Calculated properties

Calculations on MoCl₅* → MoCl₄* + Cl* on Mo-precovered, Si-terminated Mo₃Si(110) (17.7 Mo/nm²) (cell cross-section 1.35 nm^2) with harmonic transition-state theory on rev-vdW-DF2 (remark: this method missed its lab check on clean surfaces' barriers; may be too fast, as any rise to the separated fragments isn't counted; a reactant or product has no intact minimum; further bonds break past the saddle) yield a log10 of the reaction probability per collision from the gas (300 °C) of 0.0. With HSE06 ΔSCF on r²SCAN+rVV10 geometries, we obtain for a surface O atom (bonded to H and 2 Zn; accepting an H bond from O; 0.2 Å above the adsorbate-free surface's top heavy atom; one of 2 alike) beside reacted AlCl3 (split into AlCl2 (on O and Zn) and Cl (on Zn)) on hydroxyl-covered wurtzite-type ZnO(0001) bearing 5.6 bridge-bonded OH groups per square nanometer (adsorbed at an areal density of 0.92/nm²) (remark: its lab check passed, but had no case like this; the slab has an unscreened polarization field; the slab's own field lowers the top's lines by roughly 0.2 eV against the substrate's; other products may be lower) a core-level O 1s binding energy (from the vacuum level of the adsorbate-free surface, calibrated to one measured line) of 534.27 eV and a core-level O 1s binding-energy shift (relative to the substrate's own line) of 1.15 eV. With HSE06 on r²SCAN geometries, we obtain for an In atom (bonded to 5 O at 2.10 to 2.24 Å) in amorphous oxide with a metal composition of In:Ga:Zn = 1:1:4 (undefected host, quenched structure no. 6) (remark: such values missed their lab check, which had only other elements; a learned potential made the glass) a quadrupole coupling C_Q of ¹¹⁵In of -107 MHz. Calculations on the reaction AlHCl₂* → AlCl₂* + H* on Al-terminated D023-ZrAl₃(110) with optB88-vdW//rev-vdW-DF2 (remark: the same calculation in rev-vdW-DF2 missed its lab check) yield an activation barrier from the adsorbed reactant of 0.31 eV and an energy of the transition state relative to the gas-phase reactant of -1.80 eV. With HSE06 on r²SCAN geometries, we obtain for Li interstitial at the C-core Lomer dislocation in SiC in F4̄3m (Burgers vector 1/2⟨110⟩, line along ⟨110⟩, glide plane (001), core structure: 5/7 ring, one defect per 12.3 Å of line) (remark: the same calculation in r2SCAN missed its lab check in Si; the crystal between the cell's cores is strongly sheared) a binding energy to the dislocation (positive if they attract, charge +1) of 1.45 eV. With r²SCAN on HSE06 geometries, we obtain for Ca on Ga's site next to Zn on Ga's site in wurtzite GaN in P63mc (charge -1, spin 1/2, about Cs symmetry, nucleus: N with 4 Ga at 1.93 to 1.96 Å, 2.9 Å from the atom with the most spin, mean of 2 alike) (remark: in a test radical the isotropic part was over 25% off the all-electron value) an isotropic ¹⁴N hyperfine coupling a of 3.91 MHz and an axial ¹⁴N hyperfine coupling b (A∥ = a + 2b) of 2.54 MHz. Calculations on an F atom (bonded to B, and to Hf of the surface; one of 2 alike) of intact adsorbed BF3 on pristine monoclinic HfO₂(1̄11) (adsorbed at an areal density of 0.76/nm²) with r²SCAN ΔSCF on r²SCAN+rVV10 geometries (remark: its lab check passed, but had no case like this) yield a core-level F 1s binding energy (from the vacuum level of the adsorbate-free surface, calibrated to one measured line) of 691.41 eV. Calculations on an O atom (bonded to 4 In at 2.14 to 2.25 Å) in amorphous In-Zn-O with In:Zn = 2:1 (undefected host, quenched structure no. 5) with r²SCAN (remark: such values missed their lab check; a learned potential made the glass) yield a quadrupole coupling C_Q of ¹⁷O of -2.30 MHz and a field-gradient asymmetry η of 0.30. Calculations on a free-standing 0.58 nm diameter [100] nanowire of PtAl2 in Fm-3m (9 atoms per repeat, as Al6Pt3) with r²SCAN (remark: this method missed its lab check on elements' work functions; counted from a Fermi level inside its gap) yield a work function of 4.28 eV. With LAK on r²SCAN geometries, we obtain for an O atom (bonded to 2 In, 1 Ga and 1 Zn; 3.92 Å from the defect) at interstitial H (charge -1; as a hydroxyl; nearest metals Ga at 2.4 Å, In at 2.5 Å, Ga at 2.7 Å, Zn at 2.7 Å and In at 2.7 Å) in amorphous In-Ga-Zn oxide (In:Ga:Zn = 2:1:1) (remark: such values missed their lab check; a learned potential made the glass; metals trap two of the electrons, and in HSE06 such forms are almost never as stable as charge +1; includes a lasting rearrangement of the glass) a quadrupole coupling C_Q of ¹⁷O of -1.87 MHz. With r²SCAN molecular dynamics, we obtain for the recoil ejection of P from the surface of bare InP(110) (kick 50° from the outward normal at a random open azimuth to the P atom, which has 3 P-In bonds to the surface and lies 0.01 Å below the highest atom, 1.47 nm² cell at 0 K, one trajectory after a recoil of 6.967 eV) a gain in potential energy (at 12.78 fs) of 1.69 eV, a gain in potential energy (at 24.53 fs) of 2.75 eV, a gain in potential energy (at 37.75 fs) of 3.55 eV, a gain in potential energy (at 50.39 fs) of 4.17 eV, a gain in potential energy (at 67.21 fs) of 4.72 eV and a gain in potential energy (at 92.42 fs) of 4.99 eV. Calculations on substrate-free 1L-TiS₃ with one adsorbed Ti atom with HSE06 (remark: depends on the cell's size; the same atoms are lower as another defect; not checked against measurements) yield a formation energy when neutral (from hcp Ti) of -0.51 eV, a formation energy when neutral (Ti-rich) of -0.51 eV and a formation energy when neutral (S-rich) of 3.97 eV. Calculations on the decomposition of adsorbed SiH₃N(CH₃)₂ to adsorbed SiH₂N(CH₃)₂ and adsorbed H on silicon-terminated tetragonal MoSi₂(112) with 16.9 extra silicon atoms preadsorbed per square nanometer (cell cross-section 1.24 nm^2) with optB88-vdW//rev-vdW-DF2 (remark: the same calculation in rev-vdW-DF2 missed its lab check on clean surfaces' barriers; the layer has a lower arrangement that the search missed; the surface itself rearranges; the layer rearranges into a lower form than its reference) yield an energy of the transition state relative to the gas-phase reactant of -0.24 eV. Calculations on Y_Au at the (111) CTB in Au in Fm3̄m (ΔE = E(site) − E(bulk site)) with RPBE on rescaled r²SCAN geometries (VASP) (remark: not checked against measurements) yield a site energy (0.0 Å from the fault's middle, in hexagonal stacking) of -0.010 eV and a site energy (2.4 Å from the fault's middle, in cubic stacking) of -0.022 eV. With TASK, we obtain for H interstitial near the m-ZrO₂(001)/a-SiO₂ interface (depth of 1.5 Å in amorphous SiO₂ from interface 1, 1 O neighbor(s) in charge state +1, 1 Si neighbor(s) in charge state -1) (remark: one site in one model; includes a wider rearrangement of the stack; the H stays a proton, with its electrons on the stack's own atoms; not converged with the cell's size; its depth differs with its charge; the same calculation in HSE06 missed its lab check) an effective correlation energy U (charge 0) of -3.20 eV. With HSE06 on r²SCAN geometries, we obtain for an O atom (bonded to 1 Ga and 2 Zn at 1.80 to 1.91 Å) in amorphous Ga-Zn-O with Ga:Zn = 1:1 (undefected host, quenched structure no. 8) (remark: such values missed their lab check; a learned potential made the glass) a quadrupole coupling C_Q of ¹⁷O of 5.25 MHz. With PW6B95-D3(BJ)//ωB97X-D3(BJ), we obtain for the reaction of Mo(CH₂CHCH₂)₄ with N₂H₄ to form Mo(CH₂CHCH₂)₃(NH₂NH) and CH₃CHCH₂ in the gas phase (remark: the same calculation in ωB97M-V missed its lab check on transition metals' reaction enthalpies) a reaction enthalpy at 298 K of -43.0 kJ/mol. Calculations on the band of the antisymmetric Si-H stretch of SiH3 bonded to C (mixed with the antisymmetric Si-H stretch of SiH3 bonded to Si; one mode per cell) at the reacting site after the step Si2H6(g) → SiH3* + SiH3* (at the two atoms of one dimer (bare Si and bare C)) on otherwise hydrogen-saturated 2×1 silicon (001) surface (supercell cross-section 2.4 nm²) with rev-vdW-DF2 (remark: the product may have lower forms) yield a mean length of the stretching bonds of 1.496 Å. Calculations on the surface reaction CH₃CH₂I_ads → CH₂CH₂I_ads + H_ads on Mo(110) with 8.9 × 10¹⁴ cm⁻² of preadsorbed Cl (cell cross-section 1.12 nm^2) with optB88-vdW//rev-vdW-DF2 (remark: not checked against measurements; the layer rearranges into a higher form than its reference, and a lower one may exist) yield a reaction energy (each species adsorbed separately) of 1.39 eV. Calculations on an O atom (bonded to 2 In and 1 Zn at 2.06 to 2.17 Å) in amorphous oxide with a metal composition of In:Ga:Zn = 2:1:3 (undefected host, quenched structure no. 7) with r²SCAN (remark: such values missed their lab check; a learned potential made the glass) yield a quadrupole coupling C_Q of ¹⁷O of -2.15 MHz and a field-gradient asymmetry η of 0.13. With r²SCAN+rVV10, we obtain for a slab model of the monoclinic HfO₂ (1̄11) surface (P21/c, free-standing, 6 cation layers) (no surface passivation, Dy incorporated on Hf sites of the second cation layer from the top, 2 per 44 Å² cell along with 1 oxygen vacancy) (remark: not checked against measurements; includes a move of the O vacancy to the surface) a solution energy (taking up bixbyite Dy2O3 and giving off monoclinic HfO2) of 0.260 eV per Dy and a change on doping in the vacuum-level step (face near the dopants minus far face) of -0.39 eV. Calculations on Ru on Ti's site in tetragonal SrTiO3 in I4/mcm (charge +2, spin 1, about C1 symmetry, nucleus: Ti with 6 O at 1.88 to 2.01 Å, 3.93 Å from the atom with the most spin) with DD-PBE0 on HSE06 geometries (remark: hardly checked against measurements for such a metal; some of the distortion may be the host's own) yield an isotropic ⁴⁷Ti hyperfine coupling a of 0.64 MHz and an axial ⁴⁷Ti hyperfine coupling b (A∥ = a + 2b) of -0.02 MHz. With PBEsol, we obtain for zinc blende GaN with Mg on 16.7% of the cation sites and Sn on 16.7% of the cation sites (stress-free, one quasi-random Ga32Mg8Sn8N48 cell) (remark: not checked against measurements) a lattice constant a of 4.604 Å. With r²SCAN, we obtain for diffusion of the pair of substitutional Cu and a vacancy on Ti sites along the Σ5 (210)[001] symmetric tilt grain boundary in rock-salt TiN (remark: not checked against measurements) a segregation energy from the same defect in bulk TiN (negative if bound) of -1.19 eV. Calculations on (0001) cleavage through a layer of substitutional Pt on Ru sites in Ru in P6₃/mmc (Pt areal density 3.95 nm⁻², i.e. 1 per 4 in-plane primitive cells, uncharged cell, interlayer spacing 2.13 Å at the cut) with r²SCAN+rVV10 on r²SCAN geometries (remark: the same calculation in r2SCAN missed its lab check) yield a change in the relaxed work of separation per Pt atom (its segregation energy from the crystal to the new surface, negative if it embrittles) of -0.78 eV and a relative change in the relaxed work of separation (from the pure crystal's) of -7.6 %. With HISS, we obtain for (V_O + H) near the interface of GaN(0001) with overlying Al₂O₃ (depth 2.7 Å in a-Al₂O₃ from interface 1 with the Ga face (0001) of GaN) (remark: one site in one model; the carrier is trapped on other atoms nearby; not checked against measurements) a binding energy (positive if bound) relative to a free H atom (charge +1 before and after) of 3.29 eV. Calculations on gaseous WF5(SH) (name: pentafluoro(sulfanyl)tungsten) with binary-encounter-Bethe (BEB) theory on G0W0 levels//ωB97X-D3(BJ) (remark: not checked against measurements) yield a peak total electron-impact ionization cross section of 13.3 Å² and an electron energy at the peak of the ionization cross section of 101 eV. Calculations on TiO₂ in the rutile structure with Ti partially replaced by Zn and Sb (2 and 4, respectively, in 12 formula units) (lowest arrangement found, stress-free, space group Cmmm, the ideal rutile cell's axes a ≤ b) with PBEsol (remark: the same calculation in PBEsol on the r2SCAN+rVV10 structure missed its lab check) yield an optical permittivity along a of 5.58, an optical permittivity along b of 5.58 and an optical permittivity along c of 6.33. With HSE06 on r²SCAN+rVV10 geometries, we obtain for wurtzite Al0.67Sc0.33N with Ca on 4.17% of the cation sites and Hf on 4.17% of the cation sites (stress-free, one quasi-random Al28Sc16Hf2Ca2N48 cell, uniform polarization reversal through the layered hexagonal structure) (remark: not checked against measurements) a switching barrier of 64.4 meV per formula unit. With PBE0-D3(BJ)//ωB97X-D3(BJ), we obtain for the gas-phase dissociative ionization e⁻ + Ta(CH2SiMe3)Cl4 → Ta(CH2SiMe3)Cl3 + Cl⁺ + 2 e⁻ (remark: not checked against measurements) a thermochemical threshold energy at 0 K of 16.89 eV. Calculations on the band of the O-H stretch of OH bonded to Ga and In (one mode per cell) at the reacting site before the step O-HfCl3* + H2O → O-HfCl2(OH)* + HCl (earlier: HfCl4 binds at O-H and loses Cl as HCl) on amorphous InGaZnO4 with 6.9 OH per nm² (1.2 nm² cell) with r²SCAN+rVV10 (remark: one small patch, and a learned potential made the glass; other bonds also changed, which the equation doesn't show) yield a mean length of the stretching bonds of 0.965 Å and a Cartesian force constant between the bond's two atoms (along the bond) of 48.7 eV/Å². Calculations on the gas-phase ion-pair formation e⁻ + MnCp(CO)(SMe2) → Mn(CO)(SMe2)⁺ + Cp⁻ + e⁻ with B2GP-PLYP-D3(BJ)//ωB97X-D3(BJ) (remark: not checked against measurements; spin-contaminated) yield a thermochemical threshold energy at 0 K of 7.08 eV.